According to r2SCAN+D4, C₁₄H₁₄Cl₂HgN₂O (space group P1̄) has a calculated smallest direct gap of 2.312 eV.
According to HSE06+D3, C6FI2N3O6 (space group C2) has a calculated smallest direct gap of 3.226 eV.
According to SCAN, a sheet of ScAlCl6 (+1.5% biaxial strain in its plane) has a calculated smallest direct gap of 4.361 eV.
According to r2SCAN+rVV10, SnO (space group I4/m) has a calculated smallest direct gap of 1.411 eV. When SnO (P4/nmm) is measured, the smallest direct gap is 2.27 eV.
At the HSE06 level, Li₆PO₅F (space group F4̄3m) shows a calculated smallest direct gap of 7.278 eV and a median energy of the optical transitions of 14.05 eV.
According to GFN1-xTB (tight binding), GeSi₈C (space group R3m) has a calculated smallest direct gap of 0.157 eV.
At the HSE06 level, CdHg3S4 (space group P-43m) shows a calculated smallest direct gap of 0.784 eV, a hole mass (harmonic mean over directions) of 0.190 m_e, a shear modulus (Hill average) of 18.24 GPa, a Young's modulus (Hill average) of 49.65 GPa, an elastic constant C11 of 72.74 GPa and an elastic constant C12 of 52.75 GPa.
According to HSEsol, Sr₂TiSnO₆ (space group Fm3̄m) has a calculated smallest direct gap of 4.791 eV.
At the HSE06 level, K₂PbCl₄ (space group C2/m) ((001) in-plane biaxial strain of +0.8%) shows a calculated smallest direct gap of 4.448 eV, an energy relative to the unstrained cell of 0.091 meV/atom and a mean in-plane stress, positive in tension of 0.213 GPa.
At the evGW@r2SCAN level, Ga₃B₂As₄Sb (space group Cm) (at the lattice parameters of In₃B₂As₄Sb) shows a calculated smallest direct gap of 0.843 eV.
According to HSEsol+SOC, CsScH₂P₂O₈ (space group P2₁/c) (+4.5% axial strain along [100] at fixed cross-section) has a calculated smallest direct gap of 6.735 eV.
According to HSE06, GaAlPAs (space group Pmm2) (+2.25% biaxial (100) strain at constant perpendicular cell length) has a calculated smallest direct gap of 2.083 eV.
At the HSE06 level, Na₂In₂S₃Te (space group C2) shows a calculated smallest direct gap of 2.753 eV and a hole mass (harmonic mean over directions) of 0.677 m_e.
According to GW (G₀W₀@PBEsol), Na₃CaYSe₄ (space group P4̄3m) has a calculated smallest direct gap of 4.100 eV.
At the r2SCAN0 level, BiSb₃S₃Te₃ (space group Pm) shows a calculated smallest direct gap of 1.214 eV.
According to rVV10, KrF₃ (space group P2₁/c) has a calculated smallest direct gap of 2.139 eV.
According to DD-r2SCANH, Y₄Hf₃Zr₃O₁₈ (space group Cm) (under 2.5 GPa) has a calculated smallest direct gap of 5.332 eV.
At the r2SCAN level, BaSrGa₂F₁₀ (space group Imm2) shows a calculated smallest direct gap of 5.974 eV.
According to r2SCAN+rVV10, C₄H₈Cl₂N₈Zn (space group P2₁/c) has a calculated smallest direct gap of 4.955 eV.
According to GW (G₀W₀@PBEsol), InYAl₂N₄ (space group P3m1) ((0001) in-plane biaxial strain of -3%) has a calculated smallest direct gap of 2.188 eV.
According to M06-SX, TlVF₈ (space group Amm2) (under uniaxial strain of +2% in the [001] direction) has a calculated smallest direct gap of 4.735 eV.
At the DD-RSH-CAM level, C₃₄H₂₆ (space group P1̄) (under 0.5 GPa) shows a calculated smallest direct gap of 3.433 eV.
According to DD-RSH-CAM, HfS₂ (space group Pca2₁) has a calculated smallest direct gap of 2.177 eV.
According to HSE06+D3, Kr (space group Fm3̄m) has a calculated smallest direct gap of 8.642 eV. In experiments on Kr (solid, Fm-3m), the band gap is 11.6 eV (single crystal).